First-principles data

We ran r2SCAN, from the optical spectrum on Ni2H [Pnnm] and found that its plasma frequency of the conduction electrons is 5.24 eV.